* Ru$_3$Ti$_5$ (P4/mmm): DFT (r2SCAN) reflectance (λ = 450 nm) 60 %, reflectance (λ = 550 nm) 58 %, reflectance (λ = 633 nm) 58 %, reflectance (λ = 650 nm) 57 %